Simulation summary

O interstitial in amorphous In-Ga-Zn-O (In:Ga:Zn = 2:3:1), at a site where it rests at charge 0 as a peroxide ion, with O bonded to In at 2.11 Å, In at 2.17 Å, and O bonded to In at 2.12 Å, In at 2.12 Å by HSE06 (relaxed in HSE06) (remark: a learned potential made the glass; not checked against measurements, and a related check on crystals missed; one site in one model; a lower form of another sort isn't counted) -> charge-state transition level (0/-1) under the CBM 1.04 eV, charge-state transition level (-1/-2) under the CBM 1.66 eV, acceptor ionization energy (0/-1) 1.54 eV, charge-state transition level (-1/-2) referenced to the VBM 0.92 eV
periclase (magnesium oxide), Niᵢ center by DD-RSH-CAM (remark: a lower state may be missing; this method missed its lab check on levels) -> zero-phonon energy for electron capture at a centre of charge +2 4.30 eV, Franck–Condon relaxation energy on electron trapping by the +2 charge state 1.67 eV, mean phonon energy Eph for capture of an electron by the +2 charge state 73 meV, lower-bound estimate of the Huang–Rhys parameter S for electron trapping in charge state +2 22.8, classical energy barrier to non-radiative electron capture by the defect in charge state +2 1.03 eV, peak photon energy emitted if electron capture by the +2 charge state is radiative 2.63 eV
3C-SiC [F-43m], Ag on C's site, charge +3, no free-carrier scattering, 1e20 defects/cm³ by HSE06 (partly with r²SCAN force constants) + T-matrix and Boltzmann transport (remark: the same calculation in r2SCAN missed its lab check on dopants that give free carriers; the defect's scattering is probably a little low; from a small supercell, whose images affect the defect strongly) -> mean phonon scattering rate at 2 THz due solely to defect-induced IFC changes 0.96 ns⁻¹, mean phonon scattering rate at 3 THz due solely to defect-induced IFC changes 340 ns⁻¹, mean phonon scattering rate at 4 THz due solely to defect-induced IFC changes 23 ns⁻¹, mean phonon scattering rate at 6 THz due solely to defect-induced IFC changes 28 ns⁻¹, mean phonon scattering rate at 8 THz due solely to defect-induced IFC changes 110 ns⁻¹, mean phonon scattering rate at 12 THz due solely to defect-induced IFC changes 120 ns⁻¹
amorphous SiO2 with 4.1 OH per nm², reaction O-SiH2(NHtBu)* + H2O → O-SiH2(OH)* + tBuNH2 (co-reactant's ligand exchange; following O-H* + SiH2(NHtBu)2 → O-SiH2(NHtBu)* + tBuNH2; the grafted Si is bonded to one O of the surface), 1.45 nm² cell by HSE06-D3(BJ)//r²SCAN+rVV10 (remark: not checked against measurements; one patch of a glass that a learned potential made) -> pre-reaction adsorption energy, negative when bound -0.47 eV, reaction energy after desorption of the gaseous product, relative to the separated reactants -0.14 eV
free-standing (001) slab of polar orthorhombic (Pca21) ZrO₂ with 6 cation layers, polar axis c, with 2 HF taken up on each face per 27 Å² cell, faces named by its polarization as cut by r²SCAN+rVV10 (remark: not checked against measurements; the film left that phase as it relaxed, and what it became depends on the search; rough, as the bare film leaves this phase) -> average adsorption energy E_ads per HF molecule, referenced to the clean slab (negative if favourable) -2.413 eV
gas-phase dissociation Ti(MeCp)Cl3⁺ → Ti(MeCp)Cl2 + Cl⁺ by ωB97M-V//ωB97X-D3(BJ) (remark: not checked against measurements) -> fragmentation energy at 0 K 7.43 eV
c-boron arsenide, Feᵢ center, neutral, 2 unpaired electrons, 1e20 defects/cm³ by HSE06 (partly with r²SCAN force constants) + T-matrix and Boltzmann transport (remark: the same calculation in r2SCAN missed its lab check; leaves out scattering by the defect's spin or reorientation; from a small supercell, whose images affect the defect strongly) -> κL (300 K, massless defect, IFC perturbation only) 189 W/m-K
OH-terminated amorphous HfO₂ (6.7 OH nm⁻²), reaction HfCl4 → HfCl3* + Cl* at a full inhibitor layer of iodoethane (bound by EtI → C2H5* + I*; 1.7 per nm²), less one molecule per cell,, 1.19 nm² cell by rev-vdW-DF2//r²SCAN+rVV10 (remark: not checked against measurements; one patch of a glass that a learned potential made) -> transition-state level, with the zero of energy at the separated reactants -0.94 eV, ΔE‡ (from the adsorbed state) 1.12 eV, shift of the transition-state energy by the inhibitor, inhibited less uninhibited surface, each at its best site 0.82 eV, reaction energy to the adsorbed products, relative to the separated reactants -1.04 eV
reaction SiClCH₃(a) → SiCH₃(a) + Cl(a) on IrSi(011), Si termination, b < a < c axis convention by harmonic transition-state theory on r²SCAN+rVV10//rev-vdW-DF2 (remark: the same calculation in rev-vdW-DF2 missed its lab check on barriers) -> lg(k_fwd/s⁻¹) at 200 °C 10.2, lg(k_fwd/s⁻¹) at 300 °C 10.7, lg(k_fwd/s⁻¹) at 400 °C 11.1, log10 of the backward rate constant in site⁻¹ s⁻¹ at 300 °C and unit coverages 9.9
B + Pd system (two neutral atoms in free space), lowest electronic state found, spin-unrestricted by scalar-relativistic r²SCAN -> expectation value of the S² operator with the atoms 0.9 Å apart 0.75, expectation value of the S² operator with the atoms 1 Å apart 0.75, expectation value of the S² operator with the atoms 1.1 Å apart 0.76, expectation value of the S² operator with the atoms 1.2 Å apart 0.76, expectation value of the S² operator with the atoms 1.3 Å apart 0.76, expectation value of the S² operator with the atoms 1.4 Å apart 0.76
scission of chemisorbed SiH₂N(CH₃)₂ into adsorbed SiHN(CH₃)₂ and adsorbed H on CsCl-type RuSi(110) with Ru/Si termination by rev-vdW-DF2 (remark: not checked against measurements) -> reaction energy for separately adsorbed reactants and products 0.17 eV
Mo/N-terminated β-Mo₂N(001) with adsorbed MoNCl₂ by optB88-vdW//rev-vdW-DF2 (remark: the same calculation in rev-vdW-DF2 missed its lab check) -> reaction energy to form it from solid molybdenum and gaseous HCl, NH₃ and H₂ -3.24 eV
conversion of adsorbed CH₃CH(CH₃)O and adsorbed NH₃ into adsorbed CH₃CH(CH₃)OH and adsorbed NH₂ on N/Ti-terminated TiN(100) by optB88-vdW//rev-vdW-DF2 (remark: not checked against measurements) -> reaction energy for separately adsorbed reactants and products 1.01 eV
La₂Rh₇ [R3̄m, no. 166], r2SCAN structure by r²SCAN + spin-orbit coupling -> specific Sharvin conductance, (0001) plane 0.343 ×10¹⁵ S/m², specific Sharvin conductance, (101̄0) plane 0.569 ×10¹⁵ S/m², specific Sharvin conductance, (112̄0) plane 0.583 ×10¹⁵ S/m², specific Sharvin conductance, (101̄1) plane 0.566 ×10¹⁵ S/m²
amorphous In-Ga oxide (In:Ga = 2:1), O atom (bonded to 3 In and 1 Ga; 3.04 Å from the defect) at an O vacancy (charge +2; the missing O was bonded to 1 In and 2 Ga; nearest metals Ga at 2.1 Å, In at 2.4 Å, Ga at 2.6 Å, In at 3.3 Å and In at 3.3 Å) by HSE06 on r²SCAN geometries (remark: such values missed their lab check; a learned potential made the glass; the sign means little, as η is near 1) -> C_Q(¹⁷O) -2.39 MHz
clean Ru(0001), reaction Hf(OtBu)4 → C16H35HfO4* + H* (by C-H scission; Hf(OtBu)4 = tetrakis(tert-butoxo)hafnium) at a full inhibitor layer of butanethiol (bound by BuSH → C4H9S* + ½ H2; 5.7 per nm²), less one molecule per cell,, 1.57 nm² cell by optB88-vdW//r²SCAN+rVV10 (remark: not checked against measurements) -> transition-state level, with the zero of energy at the separated reactants 1.08 eV, ΔE‡ (from the adsorbed state) 2.22 eV, shift of the transition-state energy by the inhibitor, inhibited less uninhibited surface, each at its best site 2.80 eV, reaction energy to the adsorbed products, relative to the separated reactants 0.74 eV
amorphous indium gallium zinc oxide with an atomic ratio of In:Ga:Zn = 1:1:2, O atom (bonded to 1 In, 1 Ga and 2 Zn; 2.68 Å from the defect) at an O vacancy holding one H (charge -1; as H on metal; the missing O was bonded to 1 In and 2 Zn; nearest metals Zn at 1.6 Å, Zn at 1.9 Å, In at 2.0 Å, Zn at 3.0 Å and Zn at 3.1 Å) by HSE06 on r²SCAN geometries (remark: such values missed their lab check; a learned potential made the glass; it may ionize in a larger cell; metals trap two of the electrons, and in HSE06 such forms are almost never as stable as charge +1) -> C_Q(¹⁷O) 2.32 MHz
fcc silver, W_{Ag} center by RPBE -> local magnetic moment on the solute atom 2.1 Bohr magnetons, total magnetization change on defect formation 2.9 Bohr magnetons
(0001) face of graphite, one impact of a neutral 5 eV Ar atom, incident at 60° from the normal, on a line that passes 1.79 Å from C at the top and 1.37 Å from C at the top, slab at 0 K by r²SCAN molecular dynamics (remark: not checked against measurements; one trajectory, not a mean) -> exit angle of the scattered Ar from the surface normal 67 deg, θ_scat of reflected Ar (measured from the incident direction) 53 deg
IGZO (InGaZnO₄) [P2/m, no. 10], (Hᵢ + Oᵢ) complex, with its cations ordered, net spin 0 μB at charge +1 and 1 μB at charge 0, in a metastable form at charge +1 by r2SCAN meta-GGA (remark: one charge is never the lowest (negative U); one vibration describes it poorly; from an extrapolated curve; such values missed their lab check) -> Huang–Rhys factor S for relaxation in charge state +1 from the geometry of charge state 0 47, Huang–Rhys factor S for relaxation in charge state 0 from the geometry of charge state +1 92
a-Si₃N₄ with 4.3 NH₂/nm² and 4.3 NH/nm², reaction [C5H7O2]* + Hf(NO3)4 → NO3* + [C5H7O2]Hf(NO3)3 at a full inhibitor layer of acetylacetone (enol) (bound by Hacac + NH2* → C5H7O2* + NH3; 3.4 per nm²), less one molecule per cell,, 1.16 nm² cell by optB88-vdW//r²SCAN+rVV10 (remark: not checked against measurements; its edge-sharing tetrahedra may be unusually reactive; one patch of a glass that a learned potential made; the separated products may be too high; the slab has a lower form) -> overall energy change of reaction from isolated reactants to isolated products -0.41 eV
oxygen vacancy in 3:2:1 amorphous In-Ga-Zn oxide (In:Ga:Zn cation ratio), mean over O sites bonded to 1 In + 1 Ga + 1 Zn by r2SCAN meta-GGA (remark: a learned potential made the glass; not checked against measurements) -> relative site energy versus the average O site (q = +2) -0.05 eV
the gas-phase reaction PhEt → cyclo[C(CHCH3)CHCHCHCHCH] + H, PhEt: ethylbenzene by a collision-limit estimate on ωB97M-V//PBE0-D3(BJ) with Lindemann falloff (remark: not checked against measurements) -> upper bound on the rate constant as log10(k/s⁻¹), 300 °C, 100 Pa N₂ -16.3
c-boron nitride, Naᵢ center, in the lowest form on its migration path by r2SCAN meta-GGA (remark: not checked against measurements) -> one third of the trace of the isotropic elastic dipole tensor, Tr(P)/3, in the +1 charge state with the Fermi energy at the valence-band edge (positive if the defect expands the lattice) 32.8 eV
Si + As system (two neutral atoms in free space), lowest electronic state found, positive if the As end is positive by scalar-relativistic r²SCAN -> dipole at 0.5 Å internuclear separation -0.67 D, dipole at 0.6 Å internuclear separation -1.01 D, dipole at 0.7 Å internuclear separation 0.99 D, dipole at 0.8 Å internuclear separation 0.71 D, dipole at 0.9 Å internuclear separation 0.44 D, dipole at 1 Å internuclear separation 0.21 D
gaseous Al(iBu)3, name: triisobutylaluminium (TIBA) by ωB97M-V//ωB97X-D3(BJ) (remark: not checked against measurements; the ion is at best metastable) -> adiabatic electron affinity -0.04 eV, E(neutral) − E(anion) at the anion's equilibrium geometry 0.74 eV
H2O adsorbed on Ge(100)-(2×1), with one OH and one H on each dimer, and every OH on the same side of the row, coverage 0.78 per nm², intact by RPA+rSE@PBEsol//r²SCAN+rVV10 (remark: not checked against measurements) -> Ead (negative values indicate attraction to the surface) -0.69 eV
N + Kr system (two neutral atoms in free space), lowest electronic state found, spin-unrestricted by scalar-relativistic r²SCAN -> expectation value of the S² operator with the atoms 0.4 Å apart 0.75, expectation value of the S² operator with the atoms 0.45 Å apart 0.75, expectation value of the S² operator with the atoms 0.5 Å apart 0.75, expectation value of the S² operator with the atoms 0.6 Å apart 0.75, expectation value of the S² operator with the atoms 0.7 Å apart 0.75, expectation value of the S² operator with the atoms 0.8 Å apart 0.75
the reaction CH3CN* → CH2CN* + H* on Cu(111) by rev-vdW-DF2 (remark: not checked against measurements) -> reaction energy for separately adsorbed reactants and products 0.56 eV
the gas-phase reaction PH2Br → PH + HBr by transition-state theory on CCSD(T)//ωB97M-V (remark: not checked against measurements; the products need a change of spin) -> common logarithm of the unimolecular rate coefficient in the high-pressure limit (s⁻¹), 200 °C -18.0, common logarithm of the unimolecular rate coefficient in the high-pressure limit (s⁻¹), 300 °C -12.3, common logarithm of the unimolecular rate coefficient in the high-pressure limit (s⁻¹), 400 °C -8.3
reaction Ir(Cp)* + H* → Ir* + CpH* on Al/Ir-terminated IrAl(110) by r²SCAN+rVV10//rev-vdW-DF2 (remark: the same calculation in rev-vdW-DF2 missed its lab check; only an estimate, as no saddle converged) -> activation energy relative to the separately adsorbed reactants 2.97 eV
one Fe atom on free-standing pristine monolayer 1H-MoTe2 by rev-vdW-DF2 on r²SCAN+rVV10 geometries (remark: the same calculation in r2SCAN+rVV10 missed its lab check) -> E_ads at the most favorable site, referenced to the isolated atom, positive for binding 3.73 eV, penetration transition-state energy vs. free atom -0.67 eV